DFT results

Within r2SCAN meta-GGA, trigermanium tetranitride in I-42m, tetragonal is found to have a formation enthalpy of -0.03 eV per atom. As measured, Ge3N4 (phase not stated) has a formation enthalpy of -65.3 kJ/mol, or -0.0967 eV/atom (298 K).